Calculated properties

compound, symmetry, method, result
CeCr2Al20, Fd-3m, r²SCAN, L* 86; a* value 0.00; CIELAB yellow-blue coordinate b* 5; CIELAB chroma C* 5
Pd6ZnAl, "Cmmm, orthorhombic", r²SCAN, cell volume per atom 14.6 A^3/atom
Ni2AuZn3, "P4/mmm, tetragonal", r²SCAN, volume-normalized absorption cross section of a small nanosphere in water (400–700 nm) 22 μm²/μm³; volume-normalized absorption cross section of a small nanosphere in water (700–1350 nm) 4.7 μm²/μm³
V2IrC, P63/mmc, r²SCAN, electronic density of states at the Fermi level N(EF) 0.62 per eV per atom